First-principles data

Within ωB97M-V//r2SCAN+rVV10, the reaction OH* + AcOH → OAc* + H2O (AcOH = acetic acid) on a-Al₂O₃ with an OH site density of 7.2 sites/nm² (surface cell area 1.11 nm²) (remark: not checked against measurements; one patch of a glass that a learned potential made; other bonds change too; the slab has a lower form) is found to have an overall reaction energy, separated reactants to separated products of -0.67 eV and an energy cost of desorbing the volatile by-product of 0.24 eV.
Within detailed balance with unit sticking on optB88-vdW//rev-vdW-DF2, Mo(PhEt)2 adsorbed on Mo(111) (PhEt: ethylbenzene) (remark: the same calculation in rev-vdW-DF2 missed its lab check on binding energies; some starts fell apart, so it may be short-lived) is found to have a base-10 logarithm of the desorption rate constant in s⁻¹ at 200 °C of -5.9, a base-10 logarithm of the desorption rate constant in s⁻¹ at 300 °C of -1.8 and a base-10 logarithm of the desorption rate constant in s⁻¹ at 400 °C of 1.1.
a single gas-phase pair of neutral Zn and Kr atoms (lowest-energy state found, separate α and β spatial orbitals) was studied in scalar-relativistic r2SCAN, where its ⟨S²⟩ at 0.25 Å equals 0.00, its ⟨S²⟩ at 0.3 Å equals 2.01, its ⟨S²⟩ at 0.35 Å equals 2.01, its ⟨S²⟩ at 0.4 Å equals 2.01, its ⟨S²⟩ at 0.45 Å equals 2.00 and its ⟨S²⟩ at 0.5 Å equals 2.00.
The reaction Al(CH3)3(g) + H* → Al(CH3)2* + CH4(g) (exchange with a surface group; the molecule's C atom bonds to the surface group's H atom, and the rest of the molecule stays on the surface) at a surface Ga atom on H-covered GaN(0001) surface (three-quarters of the surface atoms H-terminated, A = 1.05 nm² per cell) was studied in HSE06-D3(BJ)//r2SCAN+rVV10 (remark: not checked against measurements; other bonds change too), where its forward barrier from the beginning of the reaction path equals 1.83 eV, its ΔE_TS with reactants at infinite separation as reference equals 0.25 eV and its reverse activation barrier measured from the adsorbed final state equals 2.20 eV.
the aqueous cleavage of the Sc-O bond of Sc(OH)2(H2O)-OSc(OH)2(H2O) (a cluster model of Sc2O3) by HF with H3O⁺ (3 further explicit waters, etchant at 1 mol/L, its parts already together, a path on which the metal first binds the new group) was studied in r2SCAN-D4/SMD//B3LYP-D4 (remark: this method missed its lab check; the metal has fewer neighbors than in many solids, so may react far more easily than its film; the metal may hold too few waters; ωB97M-V's barriers on metals are below measured ones; forms with a further bridge, which can be much lower, were left out), where its free energy of activation ΔG_act (25 °C, max. rise from reactants or any prior minimum) equals 50.8 kJ mol⁻¹ and its per-bond log10 TST rate (rate in s⁻¹) for 1 M preassociated etchant at T = 25 °C equals 3.9.
The initial uptake of pentakis(dimethylamido)tantalum after the inhibitor (dimethylamino)trimethylsilane (100 Pa; a full layer wherever it stays) on bare W(110) versus methylated amorphous SiO2 (a model of SiOCH), with 2.8 Si-CH3 and 1.4 OH per nm² (precursor at 10 Pa) was studied in transition-state theory on r2SCAN+rVV10 (no better than guessing on published processes) (remark: this method missed its lab check on sticking probabilities; first steps on ideal surfaces, not a film's selectivity; one patch of a glass that a learned potential made; the slab may have a lower form; this approach missed its lab check on selectivity; uptake on W(110) is rough), where its log10 of the uptake selectivity for W(110) over SiOCH (ratio of rates) at 150 °C equals -27.2, its log10 of the uptake selectivity for W(110) over SiOCH (ratio of rates) at 250 °C equals -22.8 and its log10 of the uptake selectivity for W(110) over SiOCH (ratio of rates) at 350 °C equals -20.0.
monoclinic (P21/c) ZrO2 with Si on 12.5% of the cation sites (stress-free, one quasi-random Zr28Si4O64 cell) was studied in DFT (PBEsol) (remark: not checked against measurements; the monoclinic phase is strongly distorted; a more distorted form of the stress-free monoclinic phase is lower), where its shortest lattice parameter of the pseudocubic cell equals 5.072 Å, its intermediate pseudocubic lattice parameter equals 5.085 Å and its pseudocubic long-axis length equals 5.328 Å.
Within transition-state theory on rev-vdW-DF2//r2SCAN+rVV10, the reaction O-GaEt2* + NH3 → O-GaEt(NH2)* + C2H6 (co-reactant's ligand exchange; following O-H* + GaEt3 → O-GaEt2* + C2H6; the grafted Ga is bonded to one O and one OH of the surface) on α-cristobalite SiO₂(101) with single silanols (one OH per surface Si) at 4.9 per nm² (1.63 nm² supercell) (remark: r2SCAN+rVV10 missed its lab check on barriers) is found to have a log10 of the rate coefficient in s⁻¹ for crossing the barrier out of the adsorbed state at 400 °C of 4.3.
An O atom (bonded to 2 In and 2 Zn; 3.11 Å from the defect) at an O vacancy (charge +2; the missing O was bonded to 1 In, 1 Ga and 2 Zn; nearest metals In at 2.3 Å, Zn at 2.4 Å, Zn at 2.5 Å, Ga at 3.1 Å and Zn at 3.2 Å) in amorphous In-Ga-Zn oxide (In:Ga:Zn = 4:1:1) was studied in HSE06 on r2SCAN geometries (remark: such values missed their lab check; a learned potential made the glass; includes a lasting rearrangement of the glass), where its ¹⁷O quadrupolar coupling constant C_Q equals -1.86 MHz.
the first transition state in the aqueous cleavage of the Ta-N bond of TaO(OH)2-NHTaO(OH)2 (a cluster model of the oxidised surface of a nitride of Ta) by F⁻ (3 further explicit waters, etchant at 1 mol/L, a path on which the metal first binds the new group; at this point: Ta-F forms and H transfer) was studied in ωB97M-V/SMD//B3LYP-D4, where its Wiberg bond index (WBI) for the Ta-N bond to the departing group equals 0.44, its IAO partial charge of the central Ta equals 1.89 e, its intrinsic atomic orbital (IAO) charge of the departing nitrogen equals -0.96 e and its WBI of the forming Ta–F bond equals 0.06.
Substitutional Mg solute on the Rh site at a coherent (111) twin boundary in Rh (space group Fm3̄m) was studied in r2SCAN meta-GGA (remark: not checked against measurements), where its segregation energy at the site closest to the fault plane (negative = bound) equals -0.090 eV and its minimum segregation energy among sites near the fault, negative if attractive equals -0.091 eV.
Within PBEsol on HSE06 geometries, interstitial N (Nᵢ) in monoclinic ZrO₂ (space group P2₁/c) (charge +2, spin 1/2, about C1 symmetry, nucleus: O with 4 Zr at 2.10 to 2.27 Å, 2.46 Å from the atom with the most spin) is found to have an isotropic hyperfine parameter a for ¹⁷O of -12.8 MHz, an electron–nuclear dipolar coupling constant T for ¹⁷O (A∥ = A_iso + 2T) of -3.85 MHz, a quadrupolar coupling constant χ of oxygen-17 of -1.02 MHz and a Voronoi spin population of the atom of 0.023 electrons.
Within harmonic transition-state theory on optB88-vdW//rev-vdW-DF2, SiH₂I* → SiH₂* + I* on the Si-terminated tetragonal MoSi₂(112) surface (remark: the same calculation in rev-vdW-DF2 missed its lab check on barriers) is found to have a log10 of the forward rate constant in s⁻¹ at 200 °C of 8.1, a log10 of the forward rate constant in s⁻¹ at 300 °C of 8.8, a log10 of the forward rate constant in s⁻¹ at 400 °C of 9.3 and a log10 of the backward rate constant in site⁻¹ s⁻¹ at 300 °C and unit coverages of 5.2.
(CH3)2NNH2 adsorbed on Cu(111) was studied in rev-vdW-DF2 (remark: this method missed its lab check), where its surface binding energy of the adsorbate, E_b (negative if bound) equals -0.90 eV and its formation energy relative to CH₄(g), NH₃(g) and H₂(g) equals 2.49 eV.
the unimolecular gas-phase decomposition of AlH₂(PH₃) to AlH₂ + PH₃ was studied in PBE0-D3(BJ)//ωB97X-D3(BJ) (remark: not checked against measurements), where its bond dissociation energy at 0 K equals 0.68 eV.
A Ga atom (bonded to 5 O at 1.89 to 2.04 Å) in a-InGaZnO₄ (defect-free, melt-quenched sample 2) was studied in LAK on r2SCAN geometries (remark: such values missed their lab check; a learned potential made the glass), where its ⁷¹Ga QCC (C_Q) equals -10.0 MHz.
Sc randomly substituted for Al in intermetallic Al₃Sc (space group Pm3̄m) (12.0 defects per 100 lattice sites, i.e. 16% of the Al sublattice) was studied in r2SCAN on PBEsol geometries, where its rough proportion of the projected density of states (PDOS) at the Fermi energy due to scandium equals 87 % and its rough proportion of the projected density of states (PDOS) at the Fermi energy due to aluminum equals 13 %.
Within RPBE//rev-vdW-DF2, skutterudite RhP₃ (remark: not checked against measurements) is found to have an enthalpy of formation at 298 K from solid Rh and black phosphorus (harmonic approximation) of -0.600 eV atom⁻¹.
Interstitial Li (Liᵢ) in hafnium zirconium oxide HfZrO₄ (space group P1̄) (ordered compound, μ_i set to the pure elements) was studied in HSE06 hybrid DFT (remark: a lower state may be missing; not checked against measurements), where its formation energy with the Fermi level at midgap equals -1.13 eV, its q minimizing the formation energy E_f(q) at E_F = E_g/2 above the VBM equals 1 e, its charge-state +1 formation energy (E_F at the VB maximum) equals -3.85 eV and its charge-state 0 formation energy (E_F at the VB maximum) equals 1.32 eV.
NH₂CH₂CH₂NH on the mixed aluminum/nickel-terminated NiAl (110) surface was studied in rev-vdW-DF2 (remark: this method missed its lab check), where its formation energy relative to NH₃(g), CH₄(g) and H₂(g) equals 1.12 eV.
Within ωB97M-V//ωB97X-D3(BJ), gaseous Cu(nacnac)(NH3) (name: ammine(N,N'-dimethyl-2,4-pentanediiminato)copper) is found to have a N 2p component of the MO emptied upon vertical ionization of 46 %, a C 2p component of the MO emptied upon vertical ionization of 42 %, a H 1s component of the MO emptied upon vertical ionization of 5 %, a Cu 3d component of the MO emptied upon vertical ionization of 4 % and a √⟨r²⟩ of the orbital emptied upon vertical ionization of 2.0 Å.
Within r2SCAN on r2SCAN+rVV10 geometries, an O atom (bonded to Mo) of intact adsorbed MoOCl4 on hydroxylated (1̄11) surface of monoclinic HfO₂ with 2.3 terminal and 2.3 bridging OH groups per nm² (adsorption density 0.76 nm⁻²) (remark: partly dissociated, with a bond stretched by over 18%; a bond of the surface opens) is found to have a Bader charge on O in the ground state of -0.71 e.
Within TASK, interstitial H near the interface of SiO2 on the polar faces of GaN (4.8 Å into the GaN from interface 2, the N face, (000-1), of GaN against SiO2, bonded to 1 N at charge +1, bonded to 3 Ga at charge -1) (remark: one site in one model; the same calculation in HSE06 missed its lab check) is found to have a disproportionation energy U_eff for 2 D^q → D^(q+1) + D^(q−1), q = 0 of -2.26 eV.
tetragonal (P42/nmc) HfO2 with In on 12.5% of the cation sites and compensating vacancies on 3.12% of the O sites (stress-free, one quasi-random Hf28In4O62 cell) was studied in r2SCAN+rVV10 (remark: the tetragonal cell is distorted, and is tetragonal only on average), where its mean Bader charge on In atoms equals 2.01 e, its mean Bader charge on Hf atoms equals 2.73 e and its mean Bader charge on O atoms equals -1.36 e.
Within r2SCAN ΔSCF, Bi at the Si position (Bi_Si) in β-Si₃N₄ (charge -1, atom: Si with 4 N at 1.62 to 1.78 Å, 2.9 Å from the defect) (remark: such values missed their lab check; the frozen core may make Si's shifts 10 to 20% too large) is found to have a Si 2p core-level shift relative to the perfect crystal of -1.51 eV, an initial-state contribution to the Si 2p core-level shift relative to the perfect crystal of -1.50 eV and a final-state term of the Si 2p CLS (referenced to the defect-free bulk) of -0.01 eV.
Within binary-encounter-Bethe (BEB) theory on Hartree-Fock orbitals with an ωB97M-V threshold, gaseous MoO(NMe2) (name: (dimethylamido)oxomolybdenum) (remark: not checked against measurements; Hartree-Fock's electronic state may differ from DFT's) is found to have a total electron-impact ionization cross section Q_ion(50 eV) of 12.4 Å², a total electron-impact ionization cross section Q_ion(70 eV) of 13.3 Å², a total electron-impact ionization cross section Q_ion(100 eV) of 13.2 Å², a total electron-impact ionization cross section Q_ion(200 eV) of 10.8 Å², a total electron-impact ionization cross section Q_ion(500 eV) of 6.46 Å² and a total electron-impact ionization cross section Q_ion(1000 eV) of 3.95 Å².
Within r2SCAN+rVV10 with PBEsol's Born charges and ε∞, a periodic stack of TiO₂ and SnO₂ (110) layers sharing one rutile lattice (2 cation layers alternating with 2, unstressed P1̄ phase, parent rutile axes with a ≤ b, single-domain state at 0 K, strain held fixed) (remark: this method missed its lab check; undoped rutile TiO2 comes out much too soft) is found to have a cross-plane relative permittivity ε_r between applied fields of ±1 MV/cm of 22.6, a P(1 MV/cm) − P(0) normal to the layers of 1.91 μC cm⁻² and a W_st (1 MV/cm, E ⊥ layers) of 0.95 J/cm³.
The reaction Mo(PhEt)2 → C16H19Mo* + H* (by C-H scission, on the surface's metal atoms; Mo(PhEt)2 = bis(ethylbenzene)molybdenum) at a full inhibitor layer of bis(dimethylamino)dimethylsilane (bound by SiMe2(NMe2)2 → SiC4H12N* + C2H6N*; 1.1 per nm²) on pristine TiN(100) (A = 1.78 nm², P = 10 Pa) was studied in transition-state theory on optB88-vdW//r2SCAN+rVV10 (remark: not checked against measurements; a structure isn't fully relaxed; with estimated vibrations), where its log10 of the reactive sticking probability at 250 °C equals -14.2.
a single gas-phase pair of neutral Na and Cu atoms (lowest-energy state found, with respect to the isolated atoms) was studied in scalar-relativistic LDA (remark: not checked against measurements), where its interaction energy at a separation of 0.15 Å equals 10713.1 eV, its interaction energy at a separation of 0.2 Å equals 6112.5 eV, its interaction energy at a separation of 0.25 Å equals 3886.1 eV, its interaction energy at a separation of 0.3 Å equals 2570.2 eV, its interaction energy at a separation of 0.35 Å equals 1724.7 eV and its interaction energy at a separation of 0.4 Å equals 1192.4 eV.
Within RPBE//rev-vdW-DF2, *CH₃C(CH₂)(CH₃)NH₂ → *CH₃C(CH)(CH₃)NH₂ + *H over Ru(0001) (remark: not checked against measurements) is found to have a ΔE_r (each adsorbed species calculated separately) of -0.23 eV.
interstitial H in amorphous In-Ga-Zn oxide (In:Ga:Zn = 5:1:3) was studied in r2SCAN meta-GGA (remark: a learned potential made the glass; not checked against measurements; the RPA puts such levels lower in energy), where its standard deviation among samples of the +1/-1 charge-state transition level, taking the energetically most favourable site for each charge and only hydridic H at charge -1 equals 0.17 eV.
Within RPBE//r2SCAN+rVV10, the reaction Si4H10(g) → Si2H5* + Si2H5* (dissociative adsorption; the two halves go to facing atoms of two dimer rows) at whichever two nearby dimer atoms give the lowest path (bare Si and bare Si) on clean silicon (001) surface with a 2×1 reconstruction (2.36 nm² supercell) (remark: r2SCAN+rVV10 missed its lab check on barriers; a lower path may exist; a state with two lone dangling bonds may have a lower, spin-polarized form) is found to have an activation energy with respect to the adsorbed reactant of 0.57 eV, a ΔE_TS with reactants at infinite separation as reference of 0.75 eV, a reverse reaction barrier of 1.83 eV and a max(E_j − E_i) over all states i and later states j of the reaction path of 0.75 eV.